Computed values

Compound	Space group	Case	Functional	Result	lab value
Sr5O3	P4/nmm, No. 129	-	r2SCAN meta-GGA	density 3.63 g/cm³; energy above competing phases 26 meV/atom; cohesive energy 4.39 eV/atom; states at Fermi level 0.21 per eV per atom	-
vanadium(II) selenide	R-3m, No. 166	-	r2SCAN+rVV10	density 5.88 g/cm³; cohesive energy 4.84 eV/atom	-
B2 RuGa	Pm-3m	-	r2SCAN+rVV10	density 10.61 g/cm³; cohesive energy 5.20 eV/atom; states at Fermi level 0.864 per eV per atom	-
CuMgNiCoSe4	I-4, No. 82	-	r2SCAN+rVV10	density 5.04 g/cm³; energy above competing phases 141 meV/atom; cohesive energy 3.81 eV/atom; states at Fermi level 0.39 per eV per atom	-
Ba2MoO4	I4/mmm, No. 139	-	r2SCAN+rVV10	density 6.65 g/cm³; energy above competing phases -9 meV/atom; cohesive energy 5.90 eV/atom; states at Fermi level 0.19 per eV per atom	-
CoMnFeCrN4	Pmma, No. 51	-	r2SCAN meta-GGA	density 4.14 g/cm³; energy above competing phases 78 meV/atom; cohesive energy 4.75 eV/atom; states at Fermi level 0.24 per eV per atom	-
AlCr7O12	P3, No. 143	-	r2SCAN+U	density 5.07 g/cm³; energy above competing phases 40 meV/atom	-
Ni2Pt7	P-31m	-	r2SCAN meta-GGA	density 18.79 g/cm³; energy above competing phases -3 meV/atom; cohesive energy 5.55 eV/atom; states at Fermi level 0.65 per eV per atom	-
NaZnAs	P4/nmm	-	r2SCAN meta-GGA	density 4.48 g/cm³; energy above competing phases -94 meV/atom; cohesive energy 2.35 eV/atom	-
Mo4CrMnFe2Pt8	P4/mmm	-	r2SCAN meta-GGA	density 15.26 g/cm³; energy above competing phases 25 meV/atom; cohesive energy 5.64 eV/atom; states at Fermi level 0.58 per eV per atom	-
ScMn2Ga2	I4/mmm	-	r2SCAN meta-GGA	density 5.74 g/cm³; energy above competing phases 40 meV/atom; cohesive energy 3.60 eV/atom; states at Fermi level 0.53 per eV per atom	-
Y2Pt2Te5	C2/m, No. 12	-	r2SCAN+rVV10	density 7.77 g/cm³; energy above competing phases 139 meV/atom; cohesive energy 4.69 eV/atom; states at Fermi level 0.31 per eV per atom	-
Mn3Al2SiO10(OH)2	Pm, No. 6	-	r2SCAN+rVV10	density 4.54 g/cm³; cohesive energy 5.44 eV/atom	-
HfGe2N4	R-3m, No. 166	-	r2SCAN meta-GGA	density 7.43 g/cm³; energy above competing phases 72 meV/atom; cohesive energy 5.42 eV/atom	-
Co3Ni2Rh6Be2Al3	P4/mmm, No. 123	-	GGA-PBEsol	density 8.96 g/cm³; states at Fermi level 0.59 per eV per atom	-
PtHf2S5	Pm, No. 6	-	r2SCAN+rVV10	density 6.91 g/cm³; energy above competing phases 49 meV/atom; cohesive energy 5.79 eV/atom; states at Fermi level 0.10 per eV per atom	-
LiVO2	I4_1/amd, No. 141	-	r2SCAN+U	density 4.25 g/cm³; energy above competing phases 20 meV/atom	LiVO2 (R-3m): density = 4.4 g/cm³
CuP	P2_1/c, No. 14	treated as non-magnetic	r2SCAN+rVV10	density 5.51 g/cm³; cohesive energy 3.86 eV/atom; states at Fermi level 0.063 per eV per atom	-
Y2PtO5	C2/m	no spin	r2SCAN meta-GGA	density 7.00 g/cm³; cohesive energy 6.22 eV/atom	-
MnAlN2	I-42d, No. 122	-	r2SCAN meta-GGA	density 4.18 g/cm³; energy above competing phases 189 meV/atom; cohesive energy 5.02 eV/atom; states at Fermi level 0.09 per eV per atom	-
Rb2PdSe2	Immm	-	r2SCAN+rVV10	density 5.02 g/cm³; energy above competing phases -53 meV/atom; cohesive energy 3.35 eV/atom	-
Ti4Fe16AlSi11	I4/mmm, No. 139	-	r2SCAN meta-GGA	density 6.85 g/cm³; energy above competing phases -3 meV/atom; cohesive energy 5.05 eV/atom; states at Fermi level 0.11 per eV per atom	-
AgHfVO5	Pna2_1, No. 33	treated as non-magnetic	r2SCAN+U	density 5.46 g/cm³	-
nickel(II) pyrovanadate	C2/c, No. 15	-	r2SCAN+U	density 3.78 g/cm³; energy above competing phases 38 meV/atom	-
Pb2TiO3	Pm, No. 6	-	r2SCAN+U+rVV10	density 8.52 g/cm³; energy above competing phases 117 meV/atom; states at Fermi level 0.10 per eV per atom	-
Co3AuO6	P-1, No. 2	-	r2SCAN+U	density 7.34 g/cm³; energy above competing phases 164 meV/atom	-
ordered Mg0.5Zn2.5Ir	P4/mmm, No. 123	-	r2SCAN meta-GGA	density 10.98 g/cm³; cohesive energy 3.21 eV/atom; states at Fermi level 0.323 per eV per atom	-
GaSnSbSe5	P21/m	-	r2SCAN+rVV10	density 5.14 g/cm³; energy above competing phases 38 meV/atom; cohesive energy 3.29 eV/atom	-
Rh2PdAlSi2	Pnma, No. 62	-	r2SCAN meta-GGA	density 7.61 g/cm³; cohesive energy 5.42 eV/atom; states at Fermi level 0.353 per eV per atom	-
CuSc2O3(TeO3)	Pc	-	r2SCAN+rVV10	density 5.02 g/cm³; energy above competing phases 99 meV/atom; cohesive energy 5.60 eV/atom	-
CsFe2P4	Fddd, No. 70	-	r2SCAN meta-GGA	density 4.58 g/cm³; energy above competing phases 334 meV/atom; cohesive energy 3.54 eV/atom; states at Fermi level 0.48 per eV per atom	-
Nb3InBi	Cmce, No. 64	-	r2SCAN+rVV10	density 9.14 g/cm³; cohesive energy 5.15 eV/atom; states at Fermi level 0.553 per eV per atom	-